Computed values

ordered Ge$_{0.5}$Si$_{0.5}$O$_{2}$ (space group No. 65) (uniaxially strained by +1% along [010]) was studied in DFT (LDA), where its calculated direct gap E$_{g}$,dir equals 3.312 eV.
Within SevenNet-0 (machine-learned potential), Na$_{3}$NbO$_{8}$ (space group No. 121) is found to have a volume per atom of 13.5 Å³/atom.
Pd$_{4}$Ni$_{4}$Ge$_{3}$Si$_{5}$ (space group No. 6) was studied in DFT-PBE, where its electronic DOS in a window of about ±0.4 eV centered on the Fermi energy equals 0.282 states/eV per atom.
Within PET-OMat-S+D3(BJ) (machine-learned potential), ZrS2 (space group P-3m1) is found to have a volume per atom of 21.8 Å³/atom.
L12 Ni$_{3}$Mn was studied in DFT-PBEsol, where its electronic DOS in a window of about ±0.2 eV centered on the Fermi energy equals 1.140 states/eV per atom, its mean Fermi speed equals 2.382 10⁵ m/s, its spin polarization near the Fermi level equals 11.64 % and its largest single-site spin moment (m$_{max}$) equals 3.063 μB. As measured, it has an ordered moment of 3.18 μB (Cu3Au type, ordered, for Mn, 298 K, neutron diffraction).
NiAs-type nickel monoselenide (under 7.5 GPa) was studied in PET-OMat-S (machine-learned potential), where its frequency of the lowest Γ-point optical mode (negative values denote imaginary frequencies) equals 121.7 cm^-1.
Within DFT (LDA), silver gallate (space group No. 123) is found to have a mean Fermi speed of 2.018 10⁵ m/s.
Within DFT-PBEsol, ScTaC2 (space group Fd-3m) is found to have a mass per unit volume of 9.076 g/cm^3, a ⟨d$_{NN}$⟩ of 2.232 Å and a unit-cell edge length a of 9.011 Å.
Mo2Se3Te (space group P3m1) (+0.75% biaxial strain in the (0001) plane) was studied in PBE+D3(BJ), where its unit-cell edge length a equals 3.356 Å, its c lattice constant equals 12.93 Å, its mass per unit volume equals 7.327 g/cm^3, its ⟨d$_{NN}$⟩ equals 2.566 Å, its min. Mo–1NN distance equals 2.532 Å and its longest Mo–neighbour distance in the first coordination sphere equals 2.706 Å.
PbSi$_{3}$C$_{2}$Ge$_{2}$ (space group No. 156) was studied in DFT (LDA) (remark: doubtful: it includes the strain energy of another functional's geometry), where its heat of formation equals 0.22 eV/atom.
Within PBE+D3(BJ), hafnium(IV) oxide (space group No. 164) is found to have a mass per unit volume of 8.364 g/cm^3, a ⟨d$_{NN}$⟩ of 2.098 Å, a unit-cell edge length a of 3.227 Å, a c lattice constant of 4.634 Å and a mean O-site bond distance (CN = 3) of 2.098 Å. In the lab, HfO2 (phase not stated) shows a density of 10.108 g/cm³ (X-ray diffraction).
Within HSEsol, Sn$_{5}$Ge$_{3}$Si$_{4}$ (space group No. 156) (uniaxially strained by -3% along [1$\bar{1}$00]) (remark: doubtful: it includes the strain energy of another functional's geometry) is found to have a strain energy E$_{s}$ of 8.418 meV/atom.
Within DFT (r2SCAN), Ti3Ta5C4 (space group P3m1) is found to have an electronic DOS in a window of about ±0.4 eV centered on the Fermi energy of 0.595 states/eV per atom.
Within DFT (r2SCAN), ordered Hg$_{0.25}$Zn$_{0.75}$S (space group No. 156) is found to have a directionally averaged hole effective mass (harmonic mean) of 0.580 m0.
SnHf$_{3}$O$_{8}$ (space group No. 156) ((0001) in-plane biaxial strain of -0.8%) was studied in SevenNet-0 (machine-learned potential), where its volume per atom equals 30.1 Å³/atom.
Within SevenNet-l3i5 (machine-learned potential), Ba$_{3}$Si$_{2}$ (space group No. 96) is found to have a heat of formation of -0.34 eV/atom.
Within PET-OMAD-S (machine-learned potential), CdTl2SnSb4 (space group Cm) is found to have a bulk elastic modulus of 38 GPa.
CoPt$_{3}$Si$_{8}$ (space group No. 65) was studied in MACE-MPA-0 (machine-learned potential) (remark: without LO-TO splitting), where its highest Γ-point phonon frequency equals 334 cm^-1.
Hf3Nb5N8 (space group Fmm2) was studied in LAK (remark: doubtful: it includes the strain energy of another functional's geometry), where its heat of formation equals -1.40 eV/atom.
NaAsF$_{4}$ (space group No. 65) was studied in DFT-PBE, where its volume per atom equals 15.2 Å³/atom.
TiSi (space group Cmmm) (-1% uniaxial strain along [100]) was studied in DFT (LDA), where its volume per atom equals 13.8 Å³/atom.
Within DFT-PBE, ordered Mg$_{0.5}$Zn$_{0.5}$O (space group No. 123) ((001) in-plane biaxial strain of +1%) is found to have a strain energy E$_{s}$ of 1.389 meV/atom and an average in-plane stress (tensile positive) of 2.372 GPa.
Within DFT (r2SCAN), B3AlP4 (space group Cm) is found to have a directionally averaged hole effective mass (harmonic mean) of 0.328 m0.
Sc$_{4}$YN$_{5}$ (space group No. 166) was studied in DFT-PBE, where its mass per unit volume equals 4.627 g/cm^3, its ⟨d$_{NN}$⟩ equals 2.290 Å, its unit-cell edge length a equals 3.252 Å, its c lattice constant equals 39.82 Å and its mean Y-site bond distance (CN = 6) equals 2.377 Å.